DFT results

We ran HISS on self-trapped holes (a peroxide at charge +2) in amorphous Ga-Zn oxide (Ga:Zn = 1:1) (on atoms within a few Å of an O site at the top of the valence band, originally bonded to Zn at 1.90 Å, Zn at 1.91 Å, Zn at 1.93 Å, Fermi level at the conduction band minimum, against the perfect film) (remark: a learned potential made the glass; not checked against measurements, and a related check on crystals missed; one site in one model) and found that its E_form, charge state +2 is 5.31 eV.